Calculations on H adsorbed on clean ZrN(100), coverage 19.1 nm⁻² (0.84 nm² surface cell) with r²SCAN+rVV10 (remark: a rebuilt layer, which a real surface needn't reach; from a provisional projection) yield a ⟨ICOHP⟩ of H–Zr bonds, added H bound to 2 Zr of -2.23 eV and an ICOBI_avg (H–Zr) for added H with 2 H–Zr bonds of 0.40.